DFT results

(2×2)-O/Ru(0001) (0.25 ML, hcp hollow), N atom (in C2H6N; bonded to 2 C, and to 2 Ru of the surface) of the adsorbed product of the step Ti(NMe2)4 → Ti(NMe2)3* + NMe2*, coverage 0.99 × 10¹⁴ cm⁻² | r2SCAN+rVV10 (remark: the product may have lower forms) | d$_{min}$(N–C) 1.46 angstrom | distance from N to its farthest bonded C neighbor 1.47 angstrom | shortest adsorbate–surface N–Ru distance 2.10 angstrom | longest N–Ru(surf) bond length 2.13 angstrom | height h above the top non-H atom of the adsorbate-free slab 0.6 angstrom
a-HfO$_2$ (6.7 OH/nm²), N atom (in C8H25N4Zr; bonded to 2 C and Zr, and to Hf of the surface) of reacted Zr(NMe2)4 (turned into C8H25N4Zr (with H from the slab, on Hf and O)), coverage 0.84 × 10¹⁴ cm⁻² | r2SCAN+rVV10 (remark: one small patch, and a learned potential made the glass; other products may be lower) | d$_{min}$(N–C) 1.46 angstrom | distance from N to its farthest bonded C neighbor 1.47 angstrom | interatomic distance between bonded N and Zr atoms 2.25 angstrom | length of the N-Hf bond to the substrate 2.41 angstrom | height h above the top non-H atom of the adsorbate-free slab -0.8 angstrom
a-InGaZnO$_4$ (6.9 OH/nm²), N atom (bonded to 2 C and Zr; accepting an H bond from O; one of 3 alike) of intact adsorbed Zr(NMe2)4, coverage 0.86 × 10¹⁴ cm⁻² | r2SCAN+rVV10 (remark: one small patch, and a learned potential made the glass; the surface is metastable, as it has a lower form; at best metastable, as a reacted form is lower) | d$_{min}$(N–C) 1.46 angstrom | distance from N to its farthest bonded C neighbor 1.47 angstrom | interatomic distance between bonded N and Zr atoms 2.14 angstrom | H···A distance as acceptor A in O–H···A 1.61 angstrom | height h above the top non-H atom of the adsorbate-free slab 0.7 angstrom
dried amorphous SiO$_2$ surface with strained, exposed Si and a free OH density of 1.4 nm⁻², N atom (bonded to 2 C and Si, and to Si of the surface) of intact adsorbed SiH3(NiPr2), coverage 0.69 × 10¹⁴ cm⁻² | r2SCAN+rVV10 (remark: one small patch, and a learned potential made the glass; the surface is metastable, as it has a lower form; at best metastable, as a reacted form is lower) | d$_{min}$(N–C) 1.54 angstrom | distance from N to its farthest bonded C neighbor 1.56 angstrom | interatomic distance between bonded N and Si atoms 1.84 angstrom | length of the N-Si bond to the substrate 1.98 angstrom | height h above the top non-H atom of the adsorbate-free slab 0.4 angstrom